Calculated properties

a-SiOC (9 at.% C, H-free, Si₄₂C₁₀O₆₄ supercell), reaction Si-O + NH3 → Si-NH2 + H-O of one molecule with one Si-O bond, single typical site: bond length 1.61 Å, Si under attack with 4 O neighbors, departing O with 2 Si neighbors and a bond angle of 129° / r2SCAN+rVV10 (remark: the glass is a bond-switching model) / ΔE_ZPE (free gas + empty glass → pre-reactive complex): 0.05 eV
gaseous MoOCl, name: chlorooxomolybdenum / PBE0-D3(BJ)//ωB97X-D3(BJ) (remark: not checked against measurements) / vertical ionization potential: 8.52 eV / adiabatic ionisation potential (AIP): 8.33 eV / EA (vertical): 1.25 eV